compound  symmetry  system  functional  remark  surface energy γ relative to the bulk crystal and gas-phase H₂ [J m-2]
silicon  -  (001) slab, slab thickness 4.1 Å, H-passivated  r2SCAN+rVV10  doubtful: it includes the strain energy of another functional's geometry  0.592
Ge  P43212  (001) surface, 3.6 Å film, hydrogen-capped  GGA-PBE  -  0.339
SiGe  P3m1, trigonal  (112̄0) slab, slab thickness 7.9 Å, H-passivated  DFT-LDA  doubtful: it includes the strain energy of another functional's geometry  0.174
2H-SiC  P63mc  (10-10) surface, 8.0 Å film, hydrogen-capped  PBE+rVV10L  doubtful: it includes the strain energy of another functional's geometry  0.151
zinc-blende SnGe  -  (110) slab, slab thickness 8.6 Å, H-passivated  r²SCAN  doubtful: it includes the strain energy of another functional's geometry  0.445